- rhombohedral SnIn2BaO6 (space group R-3), on the lattice of SrIn2SnO6: SevenNet-0 (machine-learned potential) arithmetic mean of the Voigt and Reuss shear moduli 41.49 GPa, polycrystalline Young's modulus (Hill) 111.6 GPa, stiffness matrix element C11 221.2 GPa, stiffness matrix element C12 108.9 GPa, stiffness matrix element C13 78.98 GPa, stiffness matrix element C33 143.1 GPa
- tetragonal TiMgNa2S4 (space group I-42m): PET-MAD-S 1.6+D3(BJ) (machine-learned potential) arithmetic mean of the Voigt and Reuss shear moduli 11.63 GPa, polycrystalline Young's modulus (Hill) 31.47 GPa, stiffness matrix element C11 52.45 GPa, stiffness matrix element C12 24.55 GPa, stiffness matrix element C13 14.08 GPa, stiffness matrix element C33 126.2 GPa
- cubic AuCr3 (space group Pm-3n), on the lattice of V3Au: PET-OMat-S (machine-learned potential) arithmetic mean of the Voigt and Reuss shear moduli 42.48 GPa, polycrystalline Young's modulus (Hill) 117.9 GPa, stiffness matrix element C11 282.0 GPa, stiffness matrix element C12 120.9 GPa, stiffness matrix element C44 26.85 GPa, ν (Hill average) 0.388
- CdAuF5 (space group P-1), on the lattice of CaAuF5: SevenNet-0 (machine-learned potential) arithmetic mean of the Voigt and Reuss shear moduli 10.80 GPa, polycrystalline Young's modulus (Hill) 26.55 GPa, ν (Hill average) 0.229, polycrystalline longitudinal sound velocity 2.462 km s⁻¹, polycrystalline shear wave velocity 1.459 km s⁻¹, Debye temperature Θ_D from the average sound velocity 180.6 K
- trigonal Cu5Pt4Co3 (space group P3m1), on the lattice of Co3Ag4Cu5: SevenNet-0 (machine-learned potential) arithmetic mean of the Voigt and Reuss shear moduli 35.59 GPa, polycrystalline Young's modulus (Hill) 98.31 GPa, stiffness matrix element C11 232.4 GPa, stiffness matrix element C12 134.5 GPa, stiffness matrix element C13 81.84 GPa, stiffness matrix element C33 198.3 GPa
- tetragonal NiPt2CoMn2 (space group P4mm): MACE-MPA-0 (machine-learned potential) (remark: not the ground state) arithmetic mean of the Voigt and Reuss shear moduli 71.14 GPa, polycrystalline Young's modulus (Hill) 188.1 GPa, stiffness matrix element C11 255.7 GPa, stiffness matrix element C12 92.97 GPa, stiffness matrix element C13 167.0 GPa, stiffness matrix element C33 238.5 GPa
- monoclinic Al2Si2O7 (space group P21/c): GGA-PBEsol arithmetic mean of the Voigt and Reuss shear moduli 79.75 GPa, polycrystalline Young's modulus (Hill) 200.9 GPa, ν (Hill average) 0.260, polycrystalline longitudinal sound velocity 8.760 km s⁻¹, polycrystalline shear wave velocity 4.991 km s⁻¹
- rhombohedral Ni9LuLa2 (space group R-3m): SevenNet-0 (machine-learned potential) arithmetic mean of the Voigt and Reuss shear moduli 36.59 GPa, polycrystalline Young's modulus (Hill) 99.68 GPa, stiffness matrix element C11 170.4 GPa, stiffness matrix element C12 101.6 GPa, stiffness matrix element C13 85.60 GPa, stiffness matrix element C33 197.8 GPa
- LiGe2P3 (space group Cc): PET-OMat-S (machine-learned potential) arithmetic mean of the Voigt and Reuss shear moduli 30.28 GPa, polycrystalline Young's modulus (Hill) 76.00 GPa, highest Gamma-point phonon wavenumber of the calculated cell 453.8 cm^-1, ΔE vs. Imm2 order -1.494 meV per atom, ν (Hill average) 0.255, polycrystalline longitudinal sound velocity 5.309 km s⁻¹
- Na2HgSiSe3Te (space group Cm): PET-MAD-S 1.6 (machine-learned potential) arithmetic mean of the Voigt and Reuss shear moduli 10.69 GPa, polycrystalline Young's modulus (Hill) 28.15 GPa, ν (Hill average) 0.317, polycrystalline longitudinal sound velocity 2.898 km s⁻¹, polycrystalline shear wave velocity 1.502 km s⁻¹, Debye temperature Θ_D from the average sound velocity 164.8 K
- tetragonal Ga6AuLa (space group P4/mmm): PET-OMAD-S (machine-learned potential) arithmetic mean of the Voigt and Reuss shear moduli 15.62 GPa, polycrystalline Young's modulus (Hill) 43.73 GPa, stiffness matrix element C11 80.92 GPa, stiffness matrix element C12 75.37 GPa, stiffness matrix element C13 59.22 GPa, stiffness matrix element C33 108.2 GPa
- rhombohedral Ti3Al4O12 (space group R-3): MACE-MPA-0 (machine-learned potential) arithmetic mean of the Voigt and Reuss shear moduli 117.0 GPa, polycrystalline Young's modulus (Hill) 298.6 GPa, stiffness matrix element C11 392.6 GPa, stiffness matrix element C12 166.1 GPa, stiffness matrix element C13 139.4 GPa, stiffness matrix element C33 333.9 GPa
- tetragonal NiPtCo5Fe7 (space group P4mm): PET-OMat-S (machine-learned potential) arithmetic mean of the Voigt and Reuss shear moduli 58.23 GPa, polycrystalline Young's modulus (Hill) 157.3 GPa, stiffness matrix element C11 213.9 GPa, stiffness matrix element C12 145.6 GPa, stiffness matrix element C13 165.0 GPa, stiffness matrix element C33 200.4 GPa
- orthorhombic Sn3Ti3ZrHf2 (space group Amm2): PET-MAD-S 1.6 (machine-learned potential) arithmetic mean of the Voigt and Reuss shear moduli 48.21 GPa, polycrystalline Young's modulus (Hill) 125.8 GPa, ν (Hill average) 0.305, polycrystalline longitudinal sound velocity 4.510 km s⁻¹, polycrystalline shear wave velocity 2.389 km s⁻¹, Debye temperature Θ_D from the average sound velocity 289.5 K
- Cd5ZnS5Se (space group Cm): PET-OMat-S+D3(BJ) (machine-learned potential) arithmetic mean of the Voigt and Reuss shear moduli 17.53 GPa, polycrystalline Young's modulus (Hill) 47.84 GPa, ν (Hill average) 0.364, polycrystalline longitudinal sound velocity 4.113 km s⁻¹, polycrystalline shear wave velocity 1.901 km s⁻¹, Debye temperature Θ_D from the average sound velocity 218.9 K
- Ba3Zn6Al3SiGe2 (space group C2): PET-OMat-S (machine-learned potential) arithmetic mean of the Voigt and Reuss shear moduli 33.70 GPa, polycrystalline Young's modulus (Hill) 82.33 GPa, ν (Hill average) 0.222, polycrystalline longitudinal sound velocity 4.224 km s⁻¹, polycrystalline shear wave velocity 2.526 km s⁻¹, Debye temperature Θ_D from the average sound velocity 296.2 K
- Sc3FeS6 (space group R-3): r²SCAN arithmetic mean of the Voigt and Reuss shear moduli 31.01 GPa, polycrystalline Young's modulus (Hill) 82.39 GPa, stiffness matrix element C11 122.9 GPa, stiffness matrix element C12 52.96 GPa, stiffness matrix element C13 62.79 GPa, stiffness matrix element C33 117.5 GPa
- trigonal AlIn2SbAs2 (space group P-3m1): PET-OMAD-S (machine-learned potential) arithmetic mean of the Voigt and Reuss shear moduli 24.12 GPa, polycrystalline Young's modulus (Hill) 64.25 GPa, stiffness matrix element C11 100.4 GPa, stiffness matrix element C12 45.33 GPa, stiffness matrix element C13 48.55 GPa, stiffness matrix element C33 87.77 GPa
- orthorhombic HgGeS (space group Pmn21): GGA-PBEsol arithmetic mean of the Voigt and Reuss shear moduli 9.63 GPa, polycrystalline Young's modulus (Hill) 25.21 GPa, ν (Hill average) 0.309, polycrystalline longitudinal sound velocity 2.176 km s⁻¹, polycrystalline shear wave velocity 1.145 km s⁻¹, Debye temperature Θ_D from the average sound velocity 134.0 K
- orthorhombic CaB2Se4 (space group Cccm), on the lattice of CaB2S4: r²SCAN arithmetic mean of the Voigt and Reuss shear moduli 45.17 GPa, polycrystalline Young's modulus (Hill) 115.5 GPa, ν (Hill average) 0.278, polycrystalline longitudinal sound velocity 5.436 km s⁻¹, polycrystalline shear wave velocity 3.014 km s⁻¹
- orthorhombic SnYLa2Sb (space group Pmc21): PET-MAD-S 1.6 (machine-learned potential) arithmetic mean of the Voigt and Reuss shear moduli 27.08 GPa, polycrystalline Young's modulus (Hill) 69.05 GPa, ν (Hill average) 0.275, polycrystalline longitudinal sound velocity 3.733 km s⁻¹, polycrystalline shear wave velocity 2.080 km s⁻¹, Debye temperature Θ_D from the average sound velocity 216.7 K
- Fe9Al2Pt (space group P-3m1), on the lattice of Fe9Al2In: PET-OMat-S (machine-learned potential) arithmetic mean of the Voigt and Reuss shear moduli 36.22 GPa, polycrystalline Young's modulus (Hill) 99.43 GPa, stiffness matrix element C11 220.3 GPa, stiffness matrix element C12 101.9 GPa, stiffness matrix element C13 71.56 GPa, stiffness matrix element C33 240.9 GPa
- tetragonal Cu2NiTi (space group P4/nmm): MACE-MPA-0 (machine-learned potential) arithmetic mean of the Voigt and Reuss shear moduli 37.71 GPa, polycrystalline Young's modulus (Hill) 104.1 GPa, stiffness matrix element C11 163.9 GPa, stiffness matrix element C12 154.8 GPa, stiffness matrix element C13 107.1 GPa, stiffness matrix element C33 241.2 GPa
- tetragonal Au2Nb5 (space group I4/mmm): PET-OMat-S (machine-learned potential) arithmetic mean of the Voigt and Reuss shear moduli 20.04 GPa, polycrystalline Young's modulus (Hill) 57.80 GPa, stiffness matrix element C11 214.1 GPa, stiffness matrix element C12 150.5 GPa, stiffness matrix element C13 133.2 GPa, stiffness matrix element C33 233.8 GPa
- rhombohedral Tl2SrSe2O8 (space group R-3m): GGA-PBEsol arithmetic mean of the Voigt and Reuss shear moduli 6.62 GPa, polycrystalline Young's modulus (Hill) 18.70 GPa, stiffness matrix element C11 47.66 GPa, stiffness matrix element C12 42.17 GPa, stiffness matrix element C13 23.25 GPa
- orthorhombic ZrSO (space group Pnma): PET-MAD-S 1.6+D3(BJ) (machine-learned potential) arithmetic mean of the Voigt and Reuss shear moduli 52.01 GPa, polycrystalline Young's modulus (Hill) 134.4 GPa, ν (Hill average) 0.292
- orthorhombic Cu4RbFr3 (space group Pmmm), on the lattice of Fr3RbAu4: r²SCAN arithmetic mean of the Voigt and Reuss shear moduli 6.40 GPa, polycrystalline Young's modulus (Hill) 15.84 GPa, ν (Hill average) 0.237, polycrystalline longitudinal sound velocity 1.870 km s⁻¹, polycrystalline shear wave velocity 1.098 km s⁻¹, Debye temperature Θ_D from the average sound velocity 106.5 K
- Ga2SeS (space group P21/m): PET-OMAD-S+D3(BJ) (machine-learned potential) arithmetic mean of the Voigt and Reuss shear moduli 23.11 GPa, polycrystalline Young's modulus (Hill) 58.13 GPa, ν (Hill average) 0.258
- rhombohedral Cd2Mg2S3Se (space group R-3m): SevenNet-0 (machine-learned potential) arithmetic mean of the Voigt and Reuss shear moduli 26.90 GPa, polycrystalline Young's modulus (Hill) 71.37 GPa, highest Gamma-point phonon wavenumber of the calculated cell 316.7 cm^-1, ν (Hill average) 0.326, polycrystalline longitudinal sound velocity 4.732 km s⁻¹, polycrystalline shear wave velocity 2.402 km s⁻¹
- WMo2Co (space group R-3m): EAM (force field) (remark: doubtful: it relaxed to a cell whose proportions differ from the given one's by over 8%) arithmetic mean of the Voigt and Reuss shear moduli 46.47 GPa, polycrystalline Young's modulus (Hill) 124.9 GPa, stiffness matrix element C11 206.0 GPa, stiffness matrix element C12 95.12 GPa, stiffness matrix element C13 86.18 GPa, stiffness matrix element C33 254.0 GPa
- CrMg6 (space group Fm-3m): PET-OMat-S (machine-learned potential) (remark: not the ground state) arithmetic mean of the Voigt and Reuss shear moduli 20.39 GPa, polycrystalline Young's modulus (Hill) 51.24 GPa, stiffness matrix element C11 47.38 GPa, stiffness matrix element C12 28.93 GPa, stiffness matrix element C44 34.40 GPa, ν (Hill average) 0.257
- orthorhombic Ga4PtIrSr2 (space group Amm2): PET-MAD-S 1.6 (machine-learned potential) arithmetic mean of the Voigt and Reuss shear moduli 27.95 GPa, polycrystalline Young's modulus (Hill) 72.61 GPa, ν (Hill average) 0.299, polycrystalline longitudinal sound velocity 3.480 km s⁻¹, polycrystalline shear wave velocity 1.863 km s⁻¹, Debye temperature Θ_D from the average sound velocity 222.1 K